| Compound | Symmetry | System | Theory | Remark | Result |
|---|---|---|---|---|---|
| Ca3 N3 V1 | #63 | Cr_V defect, site fraction 1/4 | r²SCAN+rVV10 | - | net spin moment of the cell 1 μB; largest spin moment on one atom 0.763 μB |
| N2 Rb1 V1 | #227 | Va_N[0] defect, supercell of 32 atoms | r2SCAN meta-GGA | doubtful: the moment doesn't fit the electron count, so bands are partly filled on this k-mesh | net spin moment of the cell 0.867 μB; largest spin moment on one atom 0.129 μB |
| Al2 Mg3 Se6 | #146 | Cu_Mg defect, site fraction 1/9 | PBEsol+SOC | - | net spin moment of the cell 0.995 μB; largest spin moment on one atom 0.241 μB; largest orbital moment on one atom, in size 0.008 μB |
| geikielite (magnesium titanium trioxide) | #148 | Si_Mg defect, site fraction 1/8 | DFT (PBEsol) | - | net spin moment of the cell 2 μB; largest spin moment on one atom 0.216 μB |